Simulation summary

1. rhombohedral yttrium bismuth selenide (YBiSe3) in R3m, #160: r2SCAN+rVV10 electron density of states mass 0.42 m_e, effective density of conduction states at 300 K 6.9e+18 per cm³, distance to the next conduction band 0.83 eV, hole mass 0.82 m_e, hole density of states mass 1.3 m_e, effective density of valence states at 300 K 3.9e+19 per cm³
2. orthorhombic scandium hafnium copper germanide (ScHf2Cu4Ge4) in Immm, #71: r²SCAN quadrupole coupling size (Hf) 703 MHz, highest NQR line (Hf) 144 MHz, field gradient Vzz (Cu) -1.31 ×10²¹ V/m², field gradient's asymmetry (Cu) 0.29, quadrupole coupling size (Cu) 6.95 MHz, highest NQR line (Cu) 3.52 MHz